Computed values

compound	space group	functional	remark	ΔEf [eV per atom]
Ag₂CoGeSe₄	Pmn2₁	PBEsol	not the ground state	-0.09
IrMnRhV	Pmmm	N12	doubtful: it includes the strain energy of another functional's geometry	-0.34
AsAlNSb	P3m1	PBEsol	-	0.36
Cu₆InLa₂	P3̄m1	PBEsol	-	-0.14
RhTa	P4/mmm	WC	doubtful: it includes the strain energy of another functional's geometry	-0.48
ScSnF5	Immm	PBEsol	-	-3.19
RbLiSiF6	P312	PBEsol	-	-3.18
MgSc₅SnZr	Amm2	LDA	doubtful: it includes the strain energy of another functional's geometry	-0.20